DFT results

r2SCAN+rVV10 predicts that GdHI2 [P63/mmc] has a calculated band gap of 2.55 eV.